Within r2SCAN meta-GGA, orthorhombic Ni1 Ta2 (Fmmm, No. 69) is found to have a width of the hyperbolic frequency range of 0.00 eV and an interband ε2 averaged over 800–2500 nm of 48.
triclinic Hf1 Nb1 Zr3 (P-1, No. 2) was studied in r2SCAN meta-GGA, where its mean Bader basin volume V_Bader of Hf equals 23.7 Å3, its mean Bader basin volume V_Bader of Zr equals 21.0 Å3 and its mean Bader basin volume V_Bader of Nb equals 23.4 Å3.
Within r2SCAN meta-GGA, rhombohedral B2 Ba1 K1 O6 Y1 (R3m, No. 160) is found to have a K-site Vzz of 3.55 ×10²¹ V/m², an EFG asymmetry (K) of 0.00, an abs(CQ) for K of 5.18 MHz, a highest ν_NQR(K) of 2.59 MHz, a Ba-site Vzz of 11.2 ×10²¹ V/m² and an EFG asymmetry (Ba) of 0.00.
hexagonal B2 Rh3 Tm1 (P6/mmm, No. 191) was studied in r2SCAN meta-GGA, where its ΔHf equals -0.8 eV per atom.